Simulation summary

HSE06 predicts that Al4CaO7 in Pmn2_1 has a calculated least direct gap of 5.83 eV and a calculated band gap with spin-orbit coupling of 5.56 eV.
HSE06 gives Br2Cs2I4Pa in C2/m a calculated least direct gap of 3.26 eV.